C (Fd-3m), Ge on C's site next to interstitial H, net spin 1 μB at charge 0 and 0 μB at charge -1, in a metastable form at charge 0; HISS (remark: the pair isn't bound at some charges); mass-weighted lattice relaxation ΔQ between the 0 and -1 charge states 0.45 amu^½ Å; largest shift in atomic position between the relaxed 0 and -1 charge states 0.07 Å
zinc blende Zn0.67Mg0.33O doped with Si on 4.17% of cation sites, charge-compensated by cation vacancies on 4.17% of cation sites, cell and ions relaxed to zero stress, single Zn28Mg16Si2O48 SQS cell; r2SCAN+rVV10 (remark: not checked against measurements); a-axis lattice constant 4.537 Å